{"formula": "Mg3NiO4", "sg": "Pm-3m", "xc": "r2SCAN+U with independent particles and r2SCAN+U's gap, where absorption reaches 1 per μm", "remark": "by direct transitions alone, 0.40 eV above the indirect gap", "photon energy at which the absorption coefficient reaches 1 μm⁻¹ [eV]": 4.30}